Simulation summary

SrCu (0001) (space group P6$_{3}$/mmc, no. 194) by r²SCAN+rVV10 -> surface energy 0.39 J/m2
Pd$_{7}$B$_{3}$ (10$\bar{1}$1) (space group P6$_{3}$mc, no. 186) by PBEsol -> surface energy 1.85 J/m2